Simulation summary

r2SCAN run on Li2Pb9P12O40 (space group P-1) finished: electron effective mass me* at 15° from a = 0.92 m_e, effective mass of electrons (24° from the normal to the a–c plane) = 1.6 m_e, conduction-band effective mass at 13° from the normal to the (001) plane = 1.9 m_e
r²SCAN+rVV10 run on Ca3Sr2Sb3 (space group P63/mcm) finished: formation enthalpy = -1.18 eV per atom